Task: estimate the r2SCAN meta-GGA result for CuZnBeAlTe4 in I-4.
Answer: shear modulus 30 GPa and Young's modulus 76 GPa

Q: What does r2SCAN+rVV10 give for Hg32Be7TcSe40 in P-4?
A: The shear modulus is 16 GPa and the Young's modulus is 44 GPa.

Task: estimate the r2SCAN meta-GGA result for intermetallic Ta4HgBi2 in I4/mmm.
Answer: shear modulus 27 GPa and Young's modulus 68 GPa

Q: What does DFT (PBEsol) give for actinium tantalum oxide (AcTaO4) in Cmc21?
A: The shear modulus is 71 GPa and the Young's modulus is 182 GPa.

Task: estimate the r2SCAN+U+rVV10 result for copper vanadium oxide (CuV2O6) in P-1.
Answer: shear modulus 25 GPa and Young's modulus 64 GPa

Task: estimate the r2SCAN+rVV10 result for AgCu9Be5Si5Te20 in I-4.
Answer: shear modulus 31 GPa and Young's modulus 81 GPa

Q: What does r2SCAN meta-GGA give for Tl2SiF6 in Fm-3m?
A: The shear modulus is 6 GPa and the Young's modulus is 17 GPa.

Q: What does r2SCAN+U give for K2FeGeSi2O9 in P-1?
A: The shear modulus is 48 GPa and the Young's modulus is 122 GPa.

Task: estimate the r2SCAN meta-GGA result for NbVC in P3m1.
Answer: shear modulus 81 GPa and Young's modulus 217 GPa

Task: estimate the r2SCAN meta-GGA result for tungsten rhenium carbide (WReC) in P63mc.
Answer: shear modulus 174 GPa and Young's modulus 453 GPa

Task: estimate the r2SCAN+rVV10 result for strontium bismuth telluride (Sr9Bi2Te6) in P-31m.
Answer: shear modulus 17 GPa and Young's modulus 44 GPa

Q: What does r2SCAN meta-GGA give for La2(CN2)3 in R-3c?
A: The shear modulus is 13 GPa and the Young's modulus is 36.6 GPa.

Task: estimate the r2SCAN+U result for zircon-type LaVO4.
Answer: shear modulus 35 GPa and Young's modulus 95 GPa

Q: What does r2SCAN meta-GGA give for NaCaCuSiC6 in P3m1?
A: The shear modulus is 57 GPa and the Young's modulus is 141 GPa.

Task: estimate the r2SCAN meta-GGA result for Cs2CaGeCl6 in Fm-3m.
Answer: shear modulus 16 GPa and Young's modulus 40 GPa

Task: estimate the r2SCAN+rVV10 result for Ca3GeSe3S in R3m.
Answer: shear modulus 39 GPa and Young's modulus 97 GPa

Q: What does r2SCAN meta-GGA give for GaCrSiO5 in P-1?
A: The shear modulus is 98 GPa and the Young's modulus is 247 GPa.

Q: What does r2SCAN meta-GGA give for nickel copper germanide (NiCu17Ge2) in Pmm2?
A: The shear modulus is 52 GPa and the Young's modulus is 141 GPa.

Q: What does r2SCAN meta-GGA give for Ti3WC4 in Pm-3m?
A: The shear modulus is 225 GPa and the Young's modulus is 541 GPa.

Task: estimate the r2SCAN meta-GGA result for BiSbO4 in P2/c.
Answer: shear modulus 61 GPa and Young's modulus 159 GPa

Task: estimate the r2SCAN+rVV10 result for Zn2Sb6Te4Se5S2 in P-3m1.
Answer: shear modulus 20 GPa and Young's modulus 50 GPa

Task: estimate the r2SCAN+U result for copper magnesium cadmium oxide (CuMg14CdO16) in Pmmm.
Answer: shear modulus 116 GPa and Young's modulus 282 GPa

Task: estimate the r2SCAN meta-GGA result for Mg(OH)Br in P3m1.
Answer: shear modulus 20 GPa and Young's modulus 52 GPa

Task: estimate the r2SCAN meta-GGA result for intermetallic VRu3 in C2/m.
Answer: shear modulus 49 GPa and Young's modulus 139 GPa

Task: estimate the r2SCAN meta-GGA result for HfSiTe in P4/nmm.
Answer: shear modulus 33 GPa and Young's modulus 79 GPa

Task: estimate the r2SCAN+rVV10 result for Mg5TeSe2S2 in I-4m2.
Answer: shear modulus 17 GPa and Young's modulus 46 GPa

Q: What does r2SCAN meta-GGA give for Sc6Ta3C6S2Cl in P-3m1?
A: The shear modulus is 120 GPa and the Young's modulus is 291 GPa.

Task: estimate the r2SCAN+rVV10 result for Be4PoSe3 in Pmm2.
Answer: shear modulus 50 GPa and Young's modulus 122 GPa

Task: estimate the r2SCAN meta-GGA result for RbBa7Sc4Nb4O24 in P-43m.
Answer: shear modulus 95 GPa and Young's modulus 237 GPa

Q: What does r2SCAN+U give for Mg8FeMo15O32 in R-3m?
A: The shear modulus is 47 GPa and the Young's modulus is 127 GPa.

Q: What does r2SCAN+rVV10 give for beryllium chromium oxide (Be3CrO6) in P-421m?
A: The shear modulus is 53 GPa and the Young's modulus is 128 GPa.

Q: What does DFT (PBEsol) give for Nd2YSbO7 in C2221?
A: The shear modulus is 75 GPa and the Young's modulus is 191 GPa.